Simulation summary

With RPBE, we obtain for Al3Sc (space group Pm-3m) (L12 structure, in shear on (110) along [1-10], other stresses relaxed) a shear stress (true) at 19.2% applied shear strain of 8.53 GPa, a shear stress (true) at 21% applied shear strain of 8.41 GPa and a shear stress (true) at 24.5% applied shear strain of 7.01 GPa.
Calculations on Ru (space group Fm-3m) (under a constant hydrostatic tension of 2 GPa, in shear on (111) along [11-2], other stresses relaxed, stress and strain counted from the hydrostatic state) with RPBE (remark: past the first instability in r2SCAN) yield a shear stress (true) at 10.5% applied shear strain of 13.8 GPa, a shear stress (true) at 14% applied shear strain of 17.4 GPa, a shear stress (true) at 17.5% applied shear strain of 19.9 GPa, a shear stress (true) at 21% applied shear strain of 20.9 GPa and a shear stress (true) at 24.5% applied shear strain of 20.2 GPa.
With PBEsol, we obtain for ordered Mg-for-In substitution (1 per 8 In sites) in InP (space group F-43m, no. 216) (neutral In7MgP8 cell of symmetry F-43m, in shear on (111) along [11-2], other stresses relaxed) a shear stress (true) at 1.4% applied shear strain of 0.24 GPa, a shear stress (true) at 3.5% applied shear strain of 0.59 GPa, a shear stress (true) at 7% applied shear strain of 1.14 GPa, a shear stress (true) at 10.5% applied shear strain of 1.65 GPa, a shear stress (true) at 14% applied shear strain of 2.10 GPa and a shear stress (true) at 17.5% applied shear strain of 2.47 GPa.
With r2SCAN, we obtain for WC (space group P-6m2, no. 187) (WC-type structure, in shear on (10-10) along [0001], other stresses relaxed) a shear stress (true) at 15.1% applied shear strain of 34.3 GPa and a shear stress (true) at 17.5% applied shear strain of 33.1 GPa.
With r2SCAN, we obtain for CdSe (space group F-43m) (in shear on (111) along [11-2], other stresses relaxed) a shear stress (true) at 21% applied shear strain of 1.41 GPa, a shear stress (true) at 24.5% applied shear strain of 1.52 GPa, a shear stress (true) at 28% applied shear strain of 1.61 GPa, a shear stress (true) at 31.5% applied shear strain of 1.71 GPa, a shear stress (true) at 35% applied shear strain of 1.81 GPa and a shear stress (true) at 38.5% applied shear strain of 1.90 GPa.
With r2SCAN, we obtain for BeSe (space group F-43m, no. 216) (in shear on (111) along [11-2], other stresses relaxed) a shear stress (true) at 1.4% applied shear strain of 0.65 GPa, a shear stress (true) at 3.5% applied shear strain of 1.57 GPa, a shear stress (true) at 7% applied shear strain of 2.95 GPa, a shear stress (true) at 10.5% applied shear strain of 4.16 GPa, a shear stress (true) at 14% applied shear strain of 5.19 GPa and a shear stress (true) at 17.5% applied shear strain of 6.06 GPa.
With PBEsol, we obtain for SiO2 (space group P4_12_12, no. 92) (α-cristobalite structure, in shear on (011) along [100], other stresses relaxed) (remark: past the first instability in r2SCAN) a shear stress (true) at 49% applied shear strain of 16.3 GPa, a shear stress (true) at 50.7% applied shear strain of 16.6 GPa, a shear stress (true) at 52.5% applied shear strain of 16.5 GPa and a shear stress (true) at 56% applied shear strain of 8.21 GPa.
Calculations on ZnO (space group P6_3mc, no. 186) (wurtzite structure, under a constant hydrostatic pressure of 4 GPa, in shear on (0001) along [1-100], other stresses relaxed, stress and strain counted from the hydrostatic state) with r2SCAN yield a shear stress (true) at 21% applied shear strain of 6.06 GPa, a shear stress (true) at 24.5% applied shear strain of 6.64 GPa, a shear stress (true) at 28% applied shear strain of 7.06 GPa, a shear stress (true) at 31.5% applied shear strain of 7.21 GPa and a shear stress (true) at 35% applied shear strain of 7.06 GPa.
Calculations on HfS2 (space group P-3m1, no. 164) (1T polytype, in shear on (0001) along [1-100], other stresses relaxed) with optB88-vdW (remark: the indices depend on the axes' setting, which may be turned 180° about c from the usual one) yield a shear stress (true) at 1.4% applied shear strain of 0.13 GPa, a shear stress (true) at 3.5% applied shear strain of 0.27 GPa, a shear stress (true) at 7% applied shear strain of 0.41 GPa, a shear stress (true) at 8.8% applied shear strain of 0.44 GPa, a shear stress (true) at 10.5% applied shear strain of 0.43 GPa and a shear stress (true) at 14% applied shear strain of 0.35 GPa.
With r2SCAN, we obtain for CdS (space group P6_3mc, no. 186) (wurtzite structure, in shear on (0001) along [1-100], other stresses relaxed) a shear stress (true) at 1.4% applied shear strain of 0.21 GPa, a shear stress (true) at 3.5% applied shear strain of 0.52 GPa, a shear stress (true) at 7% applied shear strain of 1.02 GPa, a shear stress (true) at 10.5% applied shear strain of 1.48 GPa, a shear stress (true) at 14% applied shear strain of 1.89 GPa and a shear stress (true) at 17.5% applied shear strain of 2.22 GPa.
With RPBE, we obtain for PtAl2 (space group Fm-3m, no. 225) (fluorite-type structure, under a constant hydrostatic pressure of 4 GPa, in shear on (001) along [110], other stresses relaxed, stress and strain counted from the hydrostatic state) (remark: past the first instability in r2SCAN) a shear stress (true) at 29.8% applied shear strain of 7.35 GPa and a shear stress (true) at 31.5% applied shear strain of 7.40 GPa.
With r2SCAN, we obtain for RuSi (space group Pm-3m, no. 221) (in shear on (110) along [1-11], other stresses relaxed) a shear stress (true) at 1.4% applied shear strain of 1.79 GPa, a shear stress (true) at 3.5% applied shear strain of 4.68 GPa, a shear stress (true) at 7% applied shear strain of 9.69 GPa and a shear stress (true) at 10.5% applied shear strain of 14.1 GPa.
Calculations on AlAs (space group F-43m) (in shear on (110) along [001], other stresses relaxed) with r2SCAN yield a shear stress (true) at 21% applied shear strain of 12.3 GPa, a shear stress (true) at 24.5% applied shear strain of 14.1 GPa, a shear stress (true) at 28% applied shear strain of 15.6 GPa, a shear stress (true) at 28.9% applied shear strain of 15.9 GPa and a shear stress (true) at 29.8% applied shear strain of 16.0 GPa.
With RPBE, we obtain for V2AlC (space group P6_3/mmc, no. 194) (MAX-phase structure, in shear on (0001) along [1-100], other stresses relaxed) a shear stress (true) at 1.4% applied shear strain of 2.01 GPa, a shear stress (true) at 3.5% applied shear strain of 4.93 GPa, a shear stress (true) at 7% applied shear strain of 9.24 GPa, a shear stress (true) at 8.8% applied shear strain of 10.9 GPa, a shear stress (true) at 10.5% applied shear strain of 12.1 GPa and a shear stress (true) at 11.8% applied shear strain of 12.5 GPa.
With PBEsol, we obtain for Rh (space group Fm-3m, no. 225) (in shear on (001) along [110], other stresses relaxed) (remark: past the first instability in r2SCAN) a shear stress (true) at 14% applied shear strain of 23.4 GPa, a shear stress (true) at 17.5% applied shear strain of 25.3 GPa, a shear stress (true) at 18.7% applied shear strain of 25.6 GPa, a shear stress (true) at 21% applied shear strain of 25.0 GPa and a shear stress (true) at 24.5% applied shear strain of 22.6 GPa.
Calculations on CuBe (space group Pm-3m, no. 221) (in shear on (112) along [-1-11], other stresses relaxed) with RPBE yield a shear stress (true) at 17.5% applied shear strain of 3.47 GPa and a shear stress (true) at 21% applied shear strain of 3.86 GPa.